Computed values

Q: What does DFT-PBEsol give for Ti₆Zn₇ (space group R3̄m, #166)?
A: The volume per atom is 14.8 Å³/atom.

Q: What does DFT-HSE06 give for a neutral Sn vacancy in SnGe5Si2 (space group Pmm2) (32-atom cell)?
A: The calculated HOMO-LUMO gap is 0.000 eV.

Task: estimate the DFT-HSE06 result for a F-for-O substitution (next to 3 Lu) in La₂LuScO₆ (space group P6̄m2, #187) (substitution level 1/24).
Answer: total spin moment ms of the cell 1 μ_B and highest spin moment of any atom 0.049 μ_B

Q: What does DFT-r2SCAN give for the (112̄0) CaBi₂O₆ surface (space group P3̄1m, #162) (thickness t = 11.1 Å)?
A: The E_surf is 1.14 J m-2.